With r2SCAN, we obtain for an Li atom dissolved interstitially in amorphous SiO2 (charge state +1, ground-state site in each structural model, averaged over models) (remark: a learned potential made the glass) a Bader charge of Li of 0.92 e and a net spin moment of 0 μB. Calculations on Li (single atom) / free-standing 1L h-BN with one V_N (deposited from above, final relaxed position) with r2SCAN+rVV10 yield a Bader charge of Li of 0.89 e, a Hirshfeld moment of Li of 0.00 μB, a net spin moment of 0 μB, a shortest Li-N distance of 2.15 Å and a shortest Li-B distance of 2.18 Å. Calculations on a single Li atom inserted into an amorphous SiN:H network with 20 at.% H (charge state +1, ground-state site in each structural model, averaged over models) with r2SCAN (remark: the glass is a bond-switching model) yield a Bader charge of Li of 0.90 e and a net spin moment of 0 μB. Calculations on an extra Li atom in organosilicate glass (SiCOH) with one methyl group to three Si (q = +1 e, averaged over the simulation cells) with r2SCAN (remark: the glass is a bond-switching model) yield a Bader charge of Li (at the start of migration) of 0.92 e, a net spin moment (at the start of migration) of 0 μB, a distance from Li to its nearest atom (at the start of migration) of 1.96 Å and a strain energy of the glass (at the start of migration) of 0.63 eV. With r2SCAN+rVV10, we obtain for single Li atom on free-standing graphene with a C monovacancy (in its adsorbed configuration) a Bader charge of Li of 0.91 e, a Hirshfeld moment of Li of 0.02 μB, a net spin moment of 1 μB and a shortest Li-C distance of 2.08 Å. With r2SCAN+rVV10, we obtain for one lithium atom on an unsupported 1T-SnS2 monolayer with two sulfur vacancies, one on each side, at the closest possible distance (in its adsorbed configuration) a Bader charge of Li of 0.91 e, a Hirshfeld moment of Li of 0.00 μB, a net spin moment of 1 μB and a shortest Li-S distance of 2.41 Å. Calculations on Li substituting for Ru at the (10-11) coherent twin boundary in Ru (elemental ruthenium) (space group P63/mmc, No. 194) with r2SCAN yield a Bader charge of Li (on the tighter site in the fault plane) of 0.82 e, a distance from Li to its nearest atom (on the tighter site in the fault plane) of 2.524 Å, a Bader charge of Li (far from the fault) of 0.83 e, a distance from Li to its nearest atom (far from the fault) of 2.655 Å and a relaxation volume (far from the fault) of -1.2 Å³. Calculations on an extra Li atom in hydrogenated amorphous carbon (a-C:H) with 36% H (charge +1, mean over cells' lowest sites) with r2SCAN (remark: the glass is a bond-switching model) yield a Bader charge of Li of 0.90 e and a net spin moment of 0 μB. Calculations on a lithium interstitial defect in HfN (hafnium(III) nitride) (space group Fm-3m, No. 225) with r2SCAN yield a Bader charge of Li of 0.79 e, a magnetic moment of Li of 0.0 μB, a relaxation volume of 7.7 Å³, a shortest Li-N distance of 1.89 Å and a shortest Li-Hf distance of 2.21 Å. With r2SCAN, we obtain for Li_i migration in TiSi2 (titanium disilicide) (space group Fddd, No. 70) (axes labelled in order of increasing length, a to c) a Bader charge of Li (at the transition state) of 0.78 e, a magnetic moment of Li (at the transition state) of 0.0 μB, a relaxation volume (at the transition state) of 15.5 Å³, a shortest Li-Si distance (at the transition state) of 2.15 Å and a shortest Li-Ti distance (at the transition state) of 2.47 Å. With r2SCAN, we obtain for interstitial Li at the inversion domain boundary of the type IDB* on (10-10) in AlN (space group P63mc) (charge +1) a Bader charge of Li (on the lowest site in the fault) of 0.85 e, a distance from Li to its nearest atom (on the lowest site in the fault) of 2.031 Å, a Bader charge of Li (far from the fault) of 0.84 e and a distance from Li to its nearest atom (far from the fault) of 1.923 Å. Calculations on lithium replacing copper at the intrinsic stacking fault on the (111) plane in Cu (copper) (space group Fm-3m, No. 225) with r2SCAN yield a Bader charge of Li (on the site nearest the fault plane) of 0.84 e, a distance from Li to its nearest atom (on the site nearest the fault plane) of 2.538 Å, a Bader charge of Li (far from the fault) of 0.84 e, a distance from Li to its nearest atom (far from the fault) of 2.539 Å and a relaxation volume (far from the fault) of 0.4 Å³.